First-principles data

compound & space group & case & method & remark & result \\
\hline
hexagonal GaN & P6$_{3}$mc, No. 186 & F interstitial at the c-screw threading dislocation, [0001] Burgers vector, [0001] line, energetically preferred core among those found, defect–defect distance along the line 10.4 Å & r2SCAN & this method missed its lab check in Si; the core shifts or is rebuilt, so it depends on the defects' spacing & binding energy to the dislocation (positive if they attract, Fermi level at mid-gap, charge +1 at the core and -1 in the bulk) 2.72 eV; binding energy to the dislocation (positive if they attract, charge +1) 4.86 eV; binding energy to the dislocation (positive if they attract, charge 0) 3.27 eV; binding energy to the dislocation (positive if they attract, charge -1) 1.77 eV \\
cubic W & Im-3m, No. 229 & interstitial oxygen atom at the 1/2⟨111⟩ edge dislocation, b = 1/2⟨111⟩, line direction ⟨112⟩, slip plane (110), defect spacing of 7.7 Å along the line & RPBE on PBEsol geometries & the same calculation in r2SCAN missed its lab check & binding energy to the dislocation (positive if they attract) 2.74 eV \\
cubic Si & Fd-3m, No. 227 & Cu interstitial at the interstitial-type Frank partial dislocation, Burgers vector 1/3⟨111⟩, line along ⟨110⟩, fault plane (111), core structure: 5/7 ring, with every atom fourfold, one defect per 15.4 Å of line & dielectric-dependent r2SCAN hybrid on r2SCAN geometries & the same calculation in r2SCAN missed its lab check & binding energy to the dislocation (positive if they attract, charge +1) 0.57 eV \\
cubic InP & F-43m, No. 216 & Be_In at the P core of the 90° Shockley partial dislocation, Burgers vector 1/6⟨112⟩, line along ⟨110⟩, glide plane (111), core structure: glide set, with the double-period reconstruction, one defect per 16.7 Å of line & r2SCAN & this method missed its lab check in Si; includes the potential of a charged line, which depends on the cell & binding energy to the dislocation (positive if they attract, charge -1) 0.49 eV \\
hexagonal SiC & P6$_{3}$mc, No. 186 & oxygen on the carbon sublattice at the C core of a basal 90° Shockley partial, 4H polytype, Burgers vector 1/3⟨1-100⟩, line along ⟨11-20⟩, glide plane (0001), core structure: glide set, with the double-period reconstruction, one defect per 12.3 Å of line & r2SCAN & this method missed its lab check in Si & binding energy to the dislocation (positive if they attract, Fermi level at mid-gap, charge 0 at the core and +2 in the bulk) 3.18 eV; binding energy to the dislocation (positive if they attract, charge 0) 4.25 eV \\
cubic GaAs & F-43m, No. 216 & Si_Ga at the As core of the 90° Shockley partial dislocation, Burgers vector 1/6⟨112⟩, line along ⟨110⟩, glide plane (111), core structure: glide set, with the double-period reconstruction, one defect per 16.0 Å of line & dielectric-dependent r2SCAN hybrid on r2SCAN geometries & the same calculation in r2SCAN missed its lab check in Si; includes the potential of a charged line, which depends on the cell & binding energy to the dislocation (positive if they attract, charge +1) 0.04 eV \\
hexagonal Ru & P6$_{3}$/mmc, No. 194 & Ru-site Mo at an ⟨a⟩ edge dislocation of the prismatic slip system, 1/3⟨11-20⟩(1-100) slip system, line direction ξ = [0001], 1 defect per 8.5 Å of line length & RPBE on PBEsol geometries & the same calculation in r2SCAN missed its lab check in other metals & binding energy to the dislocation (positive if they attract) 0.32 eV \\
cubic Ge & Fd-3m, No. 227 & substitutional As on the Ge site at the 30° Shockley partial dislocation, Burgers vector 1/6⟨112⟩, line along ⟨110⟩, glide plane (111), core structure: glide set, with its core atoms paired along the line, one defect per 16.1 Å of line & HSE06 on r2SCAN geometries & the same calculation in r2SCAN missed its lab check in Si; an electronic state is unsure & binding energy to the dislocation (positive if they attract, Fermi level 0.11 eV above the valence band) 0.18 eV; binding energy to the dislocation (positive if they attract, Fermi level 0.61 eV above the valence band) 0.22 eV \\
Rh & Fm-3m & Sc on Rh's site at the 1/2⟨110⟩ 60° dislocation, Burgers vector 1/2⟨110⟩, line along ⟨110⟩, glide plane (111), one defect per 8.0 Å of line & r2SCAN on PBEsol geometries & this method missed its lab check in other metals & binding energy to the dislocation (positive if they attract) 0.65 eV \\
cubic Mo & Im-3m, No. 229 & Mo-site S impurity at the mixed dislocation (b = 1/2⟨111⟩, character angle 71°), b = 1/2⟨111⟩, line direction ⟨111⟩, slip plane (110), defect spacing of 8.1 Å along the line & RPBE on PBEsol geometries & the same calculation in r2SCAN missed its lab check in other metals & binding energy to the dislocation (positive if they attract) 1.81 eV \\
cubic Ir & Fm-3m, No. 225 & interstitial nitrogen atom at the 1/2⟨110⟩ edge dislocation, b = 1/2⟨110⟩, line direction ⟨112⟩, slip plane (111), defect spacing of 9.4 Å along the line & r2SCAN on PBEsol geometries & this method missed its lab check in other metals; the core shifts or is rebuilt, so it depends on the defects' spacing & binding energy to the dislocation (positive if they attract) 2.43 eV \\
Al & Fm-3m & interstitial N at the 1/2⟨110⟩ 60° dislocation, Burgers vector 1/2⟨110⟩, line along ⟨110⟩, glide plane (111), one defect per 8.5 Å of line & RPBE on PBEsol geometries & the same calculation in r2SCAN missed its lab check & binding energy to the dislocation (positive if they attract) 0.29 eV \\
cubic C & Fd-3m, No. 227 & substitutional N on the C site at the 30° Shockley partial dislocation, Burgers vector 1/6⟨112⟩, line along ⟨110⟩, glide plane (111), core structure: glide set, with its core atoms paired along the line, one defect per 10.1 Å of line & dielectric-dependent r2SCAN hybrid on r2SCAN geometries & the same calculation in r2SCAN missed its lab check in Si & binding energy to the dislocation (positive if they attract, Fermi level at mid-gap, charge 0 at the core and +1 in the bulk) 2.38 eV \\